Computed values

In2Se [P63/mmc] by DFT-LDA => density of electronic states g(E) within roughly 0.2 eV on either side of the Fermi level 0.283 states/eV per atom